With r2SCAN+rVV10, we obtain for cubic Ca₂P [Fm-3m, #225] an electronic DOS at the Fermi energy of 0.37 per eV per atom.
Calculations on tetragonal BaAu₂SnSi [P4/nmm, #129] with r²SCAN yield an electronic DOS at the Fermi energy of 0.39 per eV per atom.